- wurtzite ZnS [P63mc]: DFT (PBEsol) a 3.779 Å, c-axis lattice parameter 6.202 Å, calculated density 4.220 g/cm^3, average distance from each atom to its closest neighbor 2.317 Å, minimum first-shell distance around S 2.317 Å, longest S bond length in the first coordination shell 2.320 Å [experiment: a = 3.819, c = 6.246 Å (wurtzite), density = 4.09 g/cm³ (wurtzite 2H, X-ray density)]